DFT results

Hg2Zn4SeTe5 (No. 156)
functional: Stillinger-Weber (force field)
V/N: 29.2 Å3/atom

CaY2InC (No. 123)
functional: PBEsol
bulk modulus: 68 GPa

Sr4GeS5 (No. 79), P = 2 GPa
functional: r2SCAN
remark: without LO-TO splitting
highest Γ-point phonon frequency: 271 cm-1

C16 Zr2Ni (I4/mcm)
functional: PBEsol
remark: without LO-TO splitting
highest Γ-point phonon frequency: 226 cm-1

TaW2CN2 (Amm2)
functional: PBEsol
bulk modulus: 386 GPa

NbAsS (Immm), +3% uniaxial strain along [001]
functional: TM
V/N: 17.4 Å3/atom

NbV2Rh3 (P4/mmm)
functional: OFR2
electronic DOS in a window of about ±0.2 eV centered on the Fermi energy: 1.024 states/eV per atom

Ag2TiCrS4 (No. 10), using the Na2TiCrS4 cell parameters
functional: HSE06
highest spin moment of any atom: 3.061 μ_B

Sr2Cu3AgTe4 (No. 21)
functional: PBEsol
V/N: 24.2 Å3/atom

Fe3PbSi2 (No. 187)
functional: r²SCAN+rVV10
V/N: 15.7 Å3/atom

Ga2AlP2As (No. 119)
functional: r2SCAN
remark: without LO-TO splitting
highest Γ-point phonon frequency: 439 cm-1

Ti6Sn2O (No. 164)
functional: r2SCAN
remark: doubtful
intrinsic resistivity at 300 K: 146.0 μΩ·cm